Compound & Symmetry & System & Method & Remark & Result \\
\hline
CH3⁻ + CHF fragmentation channel in DEA to gaseous CH3CHF & - & parent molecule: 1-fluoroethyl radical & ωB97M-V//ωB97X-D3(BJ) & not checked against measurements & thermodynamic threshold (T = 0 K) 3.69 eV \\
amorphous InGaZnO4 with a low mass density of 5.24 g cm⁻³ & - & O atom (bonded to 2 Ga and 1 Zn at 1.83 to 1.89 Å), no defects, quench #6 & HSE06 on r²SCAN geometries & such values missed their lab check; a learned potential made the glass & C_Q(¹⁷O) 5.93 MHz \\
Sc-substituted polar orthorhombic ZrO2 with Sc on 6.25% of cation sites, having compensating vacancies on 1.56% and uncompensated vacancies on 1.56% of its O sites & - & zero external stress, single Zr30Sc2O62 SQS cell, concerted ferroelectric switching by O migration across the cation layers via Pbcm & r²SCAN & the same calculation in r2SCAN+rVV10 missed its lab check; real films switch at far lower fields & theoretical intrinsic coercivity from the steepest slope of the polarization-reversal path, forward 14.9 MV/cm; intrinsic coercive field from the maximum slope of the switching path, backward 14.5 MV/cm \\
oxygen vacancy (V_O) close to the interface between amorphous Al2O3 and amorphous SiO2 & - & 0.6 Å into the amorphous Al2O3 from interface 1, total charge +1, reaction: H in the O vacancy → the vacancy + H on a nearby anion & HSE & one path at one site in one model; not checked against measurements & activation energy of the forward reaction 2.00 eV; reverse barrier 0.39 eV; energy difference between final and initial states, E_f − Ei 1.60 eV \\
the gas-phase reaction Ag(hfac)(C2H4) → Ag(hfac) + C2H4 & - & hfac: hexafluoroacetylacetonato & r²SCAN-D4//PBE0-D3(BJ) & not checked against measurements & bond strength as the dissociation enthalpy at T = 298 K 140.1 kJ/mol \\
otherwise H-covered Si(110) & - & band of the antisymmetric Si-Cl stretch of Cl bonded to Si (one mode per cell) at the reacting site after the step SiH2Cl2(g) → SiHCl2* + H* (at two bonded surface atoms (bare Si and bare Si)), 1.3 nm² cell & r²SCAN+rVV10 & not checked against measurements; this method's intensities are noisy on Si and Ge, and weak ones by twofold or more; the product may have lower forms & per-cell infrared absorption intensity for light polarized normal to the surface 0.0 km/mol \\
R-type MoSe2 homobilayer switching from AbA BcB to AbA CaC stacking by interlayer sliding & - & P⊥ = 4 GPa, sites bottom → top, anions uppercase & optB86b-vdW & not checked against measurements; sensitive to the choice of valence shells & E_barrier for interlayer sliding 42.81 meV per unit cell; sliding barrier per area ΔE/A 4.564 meV/Å^2; theoretical shear strength for interlayer slip 1206 MPa \\
zinc-blende ZnTe & - & Hf_{Zn}, under the most favourable growth conditions for the dopant, Δμ_Hf = -0.92 eV and Δμ_Zn = -0.06 eV relative to the elemental phases & r²SCAN+rVV10 with HSE06 band edges & not checked against measurements & charge-state +2 formation energy (EF at the VB maximum) 0.18 eV; charge-state +1 formation energy (EF at the VB maximum) 1.18 eV; charge-state 0 formation energy (EF at the VB maximum) 2.77 eV; charge-state -1 formation energy (EF at the VB maximum) 4.85 eV; charge-state -2 formation energy (EF at the VB maximum) 7.02 eV; formation energy with the Fermi level at midgap 2.34 eV \\
clean platinum (111) surface & - & reaction MoOF4 → MoOF3* + F*, lateral cell area 1.07 nm², under 10 Pa of gas & transition-state theory on rev-vdW-DF2//r²SCAN+rVV10 & this method missed its lab check on sticking probabilities; its electronic state is in doubt & log k (base 10, k in s⁻¹) for the surface reaction from the adsorbed state at 250 °C 3.3 \\
hexagonal aluminium nitride (AlN) & P6_3mc, #186 & Si on Al's site at the threading screw (c-type) dislocation, pure screw, b = [0001] along its own line, minimum-energy core found, single defect in a cell 10.0 Å long along the line & dielectric-dependent r²SCAN hybrid on r²SCAN geometries & the same calculation in r2SCAN missed its lab check in Si & Eb to the dislocation (q = +1, Eb > 0 attractive) 0.77 eV \\
Y–Ge co-doped polar o-phase ZrO2 (Pca2_1) with Y on 12.5% and Ge on 6.25% of cation sites, compensated by vacancies on 3.12% of O sites & - & fully relaxed, single Zr26Y4Ge2O62 SQS & r²SCAN+rVV10 & the polar phase is strongly distorted & average Bader charge of Y 2.26 e; average Bader charge of Zr 2.68 e; average Bader charge of Ge 2.47 e; average Bader charge of O -1.35 e \\
fluorinated hexagonal La2O3(0001), with 15.0 F per nm² & - & band of the La-F stretch of F bonded to three La (one mode per cell), simulation cell of 1.2 nm² & r²SCAN+rVV10 & not checked against measurements; one of several forms of this termination; less sure, as it couples to atoms that were held & per-cell infrared absorption intensity for light polarized normal to the surface 33 km/mol \\
hexagonal titanium (Ti) & P6_3/mmc, #194 & molybdenum diffusing by the vacancy mechanism, occupying the Ti lattice site, associated with a missing Ti atom & PBEsol on r²SCAN geometries & the same calculation in r2SCAN missed its lab check on differences between solutes; a lower path may be missing & activation energy of diffusion with equilibrium vacancies 2.45 eV; Q at fixed vacancy concentration 0.23 eV \\
diffusion of the N vacancy along the Σ13 (31-40) twin boundary in WC-type TaN & - & - & r²SCAN & not checked against measurements & migration barrier along [0001] 3.38 eV; migration barrier along [5-720] 5.08 eV; excess migration barrier over bulk for the easiest direction -0.94 eV; migration barrier in the easiest direction minus the bulk's, plus the segregation energy -3.51 eV \\
gaseous Nb(SH)3 & - & name: tris(sulfanyl)niobium & ωB97M-V without VV10//ωB97X-D3(BJ) & not checked against measurements & orientationally averaged static electronic polarizability 17.2 Å3 \\
gaseous bis(bis(trimethylsilyl)amido)tin (Sn(hmds)2) & - & N atom (bonded to 2 Si and Sn; one of 2 alike), free molecule & PBEsol ΔSCF on r²SCAN+rVV10 geometries & - & vacuum-referenced N 1s core-level binding energy calibrated against one experimental peak 402.09 eV; ΔEB(N 1s) relative to N bound to 3 H in NH3(g) -3.43 eV \\
clean p(2×2)-reconstructed Si0.5Ge0.5(100) surface with asymmetric dimers & - & reaction BCl3 → BCl2* + Cl*, supercell area of 1.22 nm² & optB88-vdW//r²SCAN+rVV10 & not checked against measurements; one random arrangement of the alloy & E(adsorbed products) − E(separated reactants) -1.75 eV \\
the gas-phase reaction WCl5 + Si(NH2)3 → WCl4 + SiCl(NH2)3 & - & second reactant: a molecular model of a K centre, which is a threefold Si with an unpaired electron; surface modeled: silicon nitride & ωB97X-D3(BJ) & - & r(W–Cl) of the reacting bond in the first reactant 2.30 Å; Mayer bond order of the reacting W-Cl bond in the first reactant 1.10; Hirshfeld charge of W in the first reactant 0.51 e \\
near-interface oxygen vacancy in a-SiO2/a-InGaZnO4, structural model 2 & - & z = 0.5 Å into amorphous SiO2, with z = 0 at interface 2 & HISS & one site in one model; includes a wider rearrangement of the stack; the same calculation in HSE06 missed its lab check & (+2/0) charge transition level above the VBM of amorphous InGaZnO4 3.26 eV \\
amorphous HfO2 with 6.7 OH/nm² & - & reaction HfCl4 → HfCl3* + Cl* at a full inhibitor layer of aniline (bound by aniline + OH* → C6H6N* + H2O; 4.2 per nm²), lateral cell area 1.19 nm², under 10 Pa of gas & transition-state theory on ωB97M-V//r²SCAN+rVV10 & not checked against measurements; an unconfirmed saddle; one patch of a glass that a learned potential made; other bonds change too; with estimated vibrations & log k (base 10, k in s⁻¹) for the surface reaction from the adsorbed state at 250 °C -4.4 \\
fluorinated wurtzite ZnO(10-10) with 11.9 F/nm² & - & ligand transfer F* + SiCl4 → Cl* + SiFCl3, which hands Cl to a top Zn atom (originally bonded to 4 F and 1 O; already with 1 Cl in place of as many F), cell area 1.34 nm² & RPBE//r²SCAN+rVV10 & r2SCAN+rVV10 missed its lab check on barriers; the surface is metastable, as it has a lower form & activation barrier relative to the adsorbed state 0.79 eV; saddle-point energy relative to the separated reactants 1.26 eV; backward barrier from the adsorbed product state 1.61 eV; Ea,overall (largest rise from any state to a later one, incl. desorption) 1.26 eV \\
4H-carborundum & - & In_{C}, polytype 4H, C h-site, defect charge +1, spin 2S = 2, no carrier-phonon scattering, N_def = 1×10²⁰ cm⁻³ & PBEsol (partly with r²SCAN force constants) + T-matrix and Boltzmann transport & the same calculation in r2SCAN missed its lab check on dopants that give free carriers; the defect's scattering is probably a little low; leaves out scattering by the defect's spin or reorientation; from a small supercell, whose images affect the defect strongly; sensitive to a small gap between the defect's levels & average inverse phonon lifetime due to defects at 2 THz 6.1 ns⁻¹; average inverse phonon lifetime due to defects at 3 THz 560 ns⁻¹; average inverse phonon lifetime due to defects at 4 THz 66 ns⁻¹; average inverse phonon lifetime due to defects at 6 THz 150 ns⁻¹; average inverse phonon lifetime due to defects at 8 THz 190 ns⁻¹; average inverse phonon lifetime due to defects at 12 THz 160 ns⁻¹ \\
Si–Si bond scission by HF2⁻ in water for the silicon model cluster Si(OH)3–SiH3 & - & 2 extra explicit H2O, [etchant] = 1 M, associative pathway & r²SCAN-D4/SMD//B3LYP-D4 & this method missed its lab check & activation free energy at 25 °C (largest rise from the reactants or any earlier minimum) 52.3 kJ/mol; decadic logarithm of the Eyring–Polanyi rate per bond in s⁻¹ at 25 °C with etchant at 1 mol dm⁻³ 3.6 \\
the reaction CHNH* → CH* + NH* on Al/Ni-terminated NiAl(110) & - & - & optB88-vdW//rev-vdW-DF2 & the same calculation in rev-vdW-DF2 missed its lab check & activation energy (Ea) relative to the adsorbed reactant state 0.86 eV \\
zircon-type hafnium(IV) silicate & - & V_{O}–V_{O}, q = -1, S = 1/2, approximately C1 symmetry & r²SCAN on HSE06 geometries & this charge is never the stable one & total spin-up minus spin-down population of the Hf atoms 0.53 electrons; total spin-up minus spin-down population of the O atoms 0.27 electrons; total spin-up minus spin-down population of the Si atoms 0.20 electrons \\
interstitial N at the metastable form of the coincidence interface of C54 TiSi2(001) with N-terminated wurtzite AlN(000-1) & - & one solute atom per 0.79 nm², matched at 4:9 surface cells, rotated by 0.1°, AlN strained by 2.5% and 1.9%, with a the shortest axis and c the longest & RPBE & the same calculation in r2SCAN missed its lab check; an idealized interface, with no sites tried inside the AlN; the clean interface may be only metastable; the conductor would break within itself first & Δ(2γ_int) per solute atom in the Rice-Wang model, solute on the TiSi2 fracture surface (negative = embrittling) 0.14 eV \\
CH2/a-Al2O3 with 7.2 surface OH groups per nm² & - & coverage 0.90 per nm², reacted: CH3 (with H from the surface, on O) & rev-vdW-DF2//r²SCAN+rVV10 & not checked against measurements; one small patch, and a learned potential made the glass; the surface is metastable, as it has a lower form; other products may be lower & reactive adsorption energy from the gas (negative if exothermic) -4.11 eV \\
cubic aluminium (Al) & Fm-3m, #225 & F-F pair (F off-centre on a vacant Al site), periodic simulation cell of 108 sites & r²SCAN & the two sharing one site, which wasn't tried, may be lower & F–F separation in the most stable configuration found 2.27 Å \\
crystalline Si3Ge (P-4m2) with 2.5×10²⁰ cm⁻³ of Sb impurities at 0.694% Si-site occupancy & - & ordered alloy, periodic array of neutral dopants, site beside 2 Si and 2 Ge, at the undoped r2SCAN lattice, site symmetry mm2, no spin-orbit coupling & TASK on r²SCAN geometries & the same calculation in HSE06 missed its lab check; another form is close in energy, and other methods may prefer it & optical effective mass for the same electron doping modeled by a rigid Fermi-level shift in the undoped host 0.448 m_e; unscreened ħω_p (undoped host, rigid bands, same electron concentration) 0.880 eV \\
ligand substitution [Zn(H2O)6]²⁺ + CH2N5⁻ ⇄ [Zn(CH2N5)(H2O)5]⁺ + H2O in aqueous medium & - & ligand, in any protonation state: 5-aminotetrazolate & ωB97M-V/SMD//B3LYP-D4 with no outer waters & this method missed its lab check; the method's mean absolute error on like measurements is 8.1 log units & binding constant expressed as log10 K at 25 °C 4.9; standard molar Gibbs energy of reaction at 25 °C -27.9 kJ/mol \\
the reaction HCHO* → HCO* + H* on Al/Rh-terminated RhAl(110) & - & - & r²SCAN+rVV10//rev-vdW-DF2 & the same calculation in rev-vdW-DF2 missed its lab check & activation energy (Ea) relative to the adsorbed reactant state 0.45 eV; TS energy vs. gas-phase reactant -0.96 eV \\
gas-phase ligand exchange Ru(CH3)Cp(CO)2 + AlH3 → RuHCp(CO)2 + AlH2(CH3) & - & - & ωB97X-D3(BJ) & - & Ru-H distance (new bond, first product) 1.58 Å; Mayer bond order of the new Ru-H bond in the first product 0.82; charge on Ru in the first product from Hirshfeld population analysis 0.26 e; length of the newly formed Al–C bond in the second product 1.95 Å; Al-C Mayer BO (bond formed, product 2) 1.07; q(Al) (Hirshfeld, second product) 0.52 e \\